DFT results

aqueous cleavage of the Si-Si bond of SiH(OSiH3)2-SiH3 (a cluster model of silicon's native oxide) by OH⁻ with N(CH3)4⁺, reactants plus 3 explicit H2O, preformed etchant complex conc. 1 M, associative mechanism; ωB97M-V/SMD//B3LYP-D4 (remark: this method missed its lab check; the change with temperature is unreliable); Gibbs free energy of activation ΔG‡ at 80 °C for the greatest climb from the reactants or any previously reached minimum 40.7 kJ/mol; log10 k (Eyring, per bond, k in s⁻¹, 80 °C, 1 M preassociated etchant) 6.8
reaction HOCl + GeH(OH)2(GeH3) → HCl + GeH(OH)2(OGeH3) in aqueous solution, non-ionized species at 1 mol·L⁻¹ in pure water, solvent not modeled explicitly; ωB97M-V/SMD//B3LYP-D4 (remark: checked against only a few measurements); Gibbs free energy change for the reaction at 25 °C -289.0 kJ/mol; electronic reaction energy -292.7 kJ/mol
amorphous InGaZnO4 (cooled at 3 K/ps), O atom (bonded to 1 In, 1 Ga and 1 Zn; 3.64 Å from the defect) at an O vacancy (charge +2; the missing O was bonded to 2 In and 2 Zn; nearest metals Zn at 2.1 Å, In at 2.2 Å, In at 2.3 Å, Zn at 2.5 Å and Ga at 2.7 Å); r²SCAN (remark: such values missed their lab check; a learned potential made the glass; includes a lasting rearrangement of the glass); ¹⁷O NMR quadrupolar coupling parameter C_Q 3.68 MHz; EFG tensor asymmetry 0.33
ruthenium (P6_3/mmc), freestanding 1.17 nm thick membrane with (10-10) surface orientation, made, 10-atomic-layer film, two Ru-terminated surfaces, each with a first interlayer distance of 0.78 Å as cleaved, 8.7 Cl adatoms per nm² in an ordered array on the upper one; RPBE on rescaled r²SCAN geometries (remark: functionals differ widely on its moments); maximum atomic magnetic moment 0.26 μB; min. on-site moment μ_min (negative if antiparallel to μ_max) -0.01 μB; Σμ_i over all atoms in the 11-atom cell 0.27 μB
α-cristobalite SiO2(101) with 4.9 single silanols per nm², band of the Si-O stretch of OH bonded to Si (mixed with the bend of OH bonded to Si; motion of the slab's own bonds; the lower in wavenumber of 2 such; one mode per cell) at the reacting site before the step Zr-O-H* + HfCl4 → Zr-O-HfCl3* + HCl (earlier: ZrCl4 binds at O-H and loses Cl as HCl, then H2O replaces the grafted group's Cl with OH, releasing HCl (three times)), 1.6 nm² cell; GGA-PBEsol (remark: not checked against measurements; rough, from few k-points); IR intensity per cell summed over both in-plane directions 210 km/mol
hafnon (hafnium silicate), O-site F neighboring a Si-on-Hf antisite defect (FO–SiHf), charge +1, atom: O with 2 Si at 1.67 to 1.70 Å and 1 Hf at 2.20 Å, 1.7 Å from the defect; HSE06 ΔSCF on r²SCAN geometries (remark: such values missed their lab check); ΔEB(O 1s) relative to the perfect crystal 1.79 eV
surface-hydroxylated bixbyite-structured In2O3(111) bearing 3.4 bridge-bonded OH per nm², surface In atom (bonded to 5 O, and to O of the adsorbate; 1.4 Å below the adsorbate-free surface's top heavy atom; one of 2 alike) beside reacted hexafluoroacetylacetone (enol) (split into C5HF6O2 (on In) and H (on O)), surface coverage 0.56 nm⁻²; r²SCAN ΔSCF on r²SCAN+rVV10 geometries (remark: its lab check passed, but had no case like this; its calibration, in a metal, may not carry over; other products may be lower); BE(In 3d5/2) relative to E_vac of the surface prior to adsorption (single-line experimental calibration) 448.55 eV
Ge•(Si₂Ge) dangling bond near the relaxed Si0.5Ge0.5(001)/SiO2 boundary, 0.5 Å into the Si0.5Ge0.5 from interface 2, total charge +1, reaction: Ge-H → bare Ge + H in a nearby bond; r²SCAN (remark: one path at one site in one model; the products have a lower arrangement; only H's modes are counted; the same calculation in HSE06 missed its lab check); zero-point energy contribution to the forward reaction barrier for hydrogen (¹H) -0.056 eV; zero-point vibrational energy (ZPVE) correction to the forward barrier height, deuterium case -0.039 eV; zero-point energy correction to the reverse barrier for hydrogen -0.071 eV; ZPE correction to the reverse activation energy (D) -0.050 eV; zero-point energy correction to the reaction energy, with hydrogen 0.015 eV; reaction-energy shift from zero-point motion for ²H 0.011 eV
alpha-alumina, Ru interstitial defect (Ru_{i}), charge +3, spin 1/2, about C1 symmetry, nucleus: O with 3 Al at 1.86 to 2.08 Å and 1 Ru at 1.93 Å, 1.93 Å from the atom with the most spin; PBEsol on HSE06 geometries; a_iso(¹⁷O) -0.66 MHz; anisotropic part b of the ¹⁷O hyperfine interaction (A∥ = a_iso + 2b) -8.16 MHz; quadrupolar coupling constant χ of oxygen-17 4.11 MHz; integrated spin magnetization in the atom's Voronoi volume 0.049 electrons
an extra O atom in amorphous Ru46W28N26, mean over cells, without zero-point energy; RPBE on rescaled r²SCAN geometries (remark: not checked against measurements; a site's energy may be too low, if the glass itself settled; a most stable site has a host atom moved to another place, and a lower one may have been missed; the glass itself settled at a site, which makes this unsure; a learned potential made the glass); solution energy Es per dissolved atom at the energetically preferred site, from O2 gas (spin S = 1) -1.73 eV
pristine hexagonal La2O3(0001), reaction La* + TaCl5(g) → [1 Ta in La's place, with 2 Cl adsorbed]* + LaCl3(g) at a top La atom (originally bonded to 6 O), surface unit cell of 1.20 nm²; rev-vdW-DF2//r²SCAN+rVV10 (remark: not checked against measurements); ΔE_conv -2.81 eV
Pca21-phase HfO2 with magnesium on 3.12% of its cation sites, 1.56% of its O sites vacant to compensate and a further 3.12% vacant without compensation, relaxed lattice parameters and positions (zero stress), one Hf31MgO61 SQS, no configurational averaging; r²SCAN+rVV10 (remark: not checked against measurements); Hill bulk modulus, BH 215 GPa; Hill shear modulus, GH 109 GPa
4H-silicon carbide, Si-on-C antisite defect neighboring a H interstitial defect (Si_{C}–H_{i}), C(h) site, total magnetization 0 μ_B (q = +1) and 1 μ_B (q = 0), metastable structure at q = +1; HSE (remark: one charge is never the lowest (negative U)); charge-state transition level (1+/0) referenced to the VBM 1.99 eV; charge-state transition level (1+/0) under the CBM 1.15 eV
unmodified nickel (111), ordered monolayer of the thiol C11H24OS (R-SH → RS* + ½ H2, R = 11-hydroxyundecyl), molecules packed at 5.5 per nm², 2 to a cell; r²SCAN+rVV10 on rev-vdW-DF2 geometries (remark: this kind of calculation missed its lab check; such changes were mostly too negative); work function change upon coating -1.87 eV
the reaction SiH2Cl2* → SiH2Cl* + Cl* on Si-terminated C54-TiSi2(111) precovered with 15.4 F per nm², 1.36 nm² cell; RPBE//rev-vdW-DF2 (remark: the layer has a lower arrangement that the search missed; the surface itself rearranges; counts from the reactant's rearranged layer; may include a further rebuilding of the surface); transition-state level on the energy profile, with the gas-phase reactant as zero 2.95 eV
amorphous ZrO2 network, one triplet O2 molecule; r²SCAN+rVV10 (remark: not checked against measurements; a learned potential made the glass; the search can miss sites where the gas takes an electron or reacts; for the intact gas, which may also react with the glass; in some cells the gas reacts beyond the saddle, or a lower path may be missing, or the gas is partly an ion, which semilocal DFT favours, or some of the gas's spin passes to the glass, or a structure isn't fully relaxed, or the top is approximate, as no saddle converged, or one of the path's saddles is unconfirmed, so the barrier may be too low); median activation energy of permeability for 5 model cells (peak of the lowest-barrier path across the glass, gas-phase reference) 3.99 eV; E_perm incl. ZPE (top of easiest path through the glass vs. free gas, median of 5 cells) 4.05 eV; activation energy for diffusion, from the most stable site to the top of the easiest path through the glass (median of 5 cells) 3.22 eV; zero-point-corrected migration barrier (maximum along the most favorable pathway through the glass, referenced to the deepest site, median of 5 simulation cells) 3.22 eV